At the rev-vdW-DF2 level, atomic H adsorbed on Ru(0001) precovered with 1.3 dmpd per nm² (1.59 nm² cell, dmpd: 2,4-dimethylpentadienyl) shows a nearest-neighbour H_ads–Ru_surf distance of 1.89 Å.